Computed values

* chalcopyrite GaAs₀.₅P₀.₅ in #122, holmium substitutional on gallium (HoGa), at the allowed chemical potentials that minimize its formation energy: r2SCAN with HSE06 band edges ΔHf (EF = E_VBM + Eg/2) 2.27 eV
* CsPo₂Sb in #14, polonium vacancy defect (VPo), Wyckoff site 4e at 0.14, 0.76, 0.54, growth conditions giving the lowest defect formation energy: r2SCAN+rVV10 with HSE06 band edges ΔHf (EF = E_VBM + Eg/2) 0.76 eV
* Ba₂Bi₂Ca in #36, carbon substitutional on bismuth (CBi), Wyckoff site 4a, (x, y, z) = (0, 0.18, 0.74), atomic chemical potentials minimizing the defect formation energy: r2SCAN+rVV10 with HSE06 band edges ΔHf (EF = E_VBM + Eg/2) 3.27 eV
* ordered Hg₀.₂₅Cd₀.₇₅Se in #31, cadmium vacancy defect (VCd), Wyckoff site 4b, x = 0.25, y = 0.67, z = 0.0, growth conditions minimizing the defect formation energy: r2SCAN+rVV10 with HSE06 band edges ΔHf (EF = E_VBM + Eg/2) 1.65 eV